DFT results

YAuZn4 in P6/mmm was studied in PET-MAD-S 1.6 (machine-learned potential), where its c44 equals 41.41 GPa and its νH equals 0.285.